Computed values

We ran DFT (r2SCAN) on B22P3S4 [P-3m1] and found that its formation energy is -0.4 eV per atom.

We ran hybrid DFT (HSE06) on MgS2 [Pa-3] and found that its formation energy is -1.1 eV per atom.

We ran r2SCAN+U on MgRh2TiO6 [R3] and found that its formation energy is -2.1 eV per atom.

We ran DFT (r2SCAN) on Rb3Ag [C2/m] and found that its formation energy is 0.0 eV per atom.